DFT results

Task: estimate the DFT-LDA result for NbAu2 (P6/mmm).
Answer: N(E) within ~0.4 eV of EF 0.383 states/eV per atom